HSE06 on r2SCAN geometries gives an O atom (bonded to 3 In and 1 Zn at 1.90 to 2.24 Å) in amorphous InGaZnO4 of low density (4.75 g/cm³) (defect-free, quenched sample 6) (remark: such values missed their lab check; a learned potential made the glass) a C_Q(¹⁷O) of 1.87 MHz.